First-principles data

Task: estimate the r2SCAN meta-GGA result for trigonal LiHf4Al4C7 in P-3m1.
Answer: heat of formation -0.64 eV atom⁻¹